formula, space group, functional, remark, highest zone-center phonon frequency [cm⁻¹]
ordered TaAs₀.₅P₀.₅, No. 44, MACE-MPA-0 (machine-learned potential), without LO-TO splitting, 340